Calculations on a freestanding sheet of hafnium tin sulfide (HfSnS₄) with DFT (PBE) yield an energy of formation of -0.93 eV/atom.

With DFT (r2SCAN), we obtain for tetragonal ordered PbZr₀.₅Ti₀.₅O₃ (#123) (initial space group P4/mmm) an energy of formation of -2.58 eV/atom.